Formula, System, Method, Remark, Arrhenius activation energy of desorption of the gaseous product (250 °C) [eV], Log10 of the rate constant of desorption of the gaseous product in s⁻¹ (250 °C)
amorphous SiO₂ surface bearing 4.1 OH groups per nm², "reaction O-H* + Hf(MeCp)2Me(OMe) → O-Hf(MeCp)2Me* + MeOH (Hf(MeCp)2Me(OMe) = methoxo(methyl)bis(methylcyclopentadienyl)hafnium) at a full inhibitor layer of (dimethylamino)trimethylsilane (bound by SiMe3(NMe2) + H* → SiC3H9* + C2H7N; 2.8 per nm²), less one molecule per cell,, 1.45 nm² periodic slab, gas held at 10 Pa", transition-state theory on ωB97M-V//r²SCAN+rVV10, not checked against measurements; one patch of a glass that a learned potential made; the separated products may be too high; the slab has a lower form; with estimated vibrations, 0.62, 10.7